Calculated properties

| compound | case | method | remark | diffusion cross section at 100 eV [Å²] | diffusion cross section at 300 eV [Å²] | diffusion cross section at 1000 eV [Å²] | diffusion cross section at 3000 eV [Å²] |
|---|---|---|---|---|---|---|---|
| neutral In atom interacting with a neutral Xe atom in vacuum | vs. E<sub>cm</sub>, classical scattering on the repulsive part of V(r), lowest state found | scalar-relativistic ωB97M-V | not checked against measurements | 5.89 | 3.72 | 2.11 | 1.13 |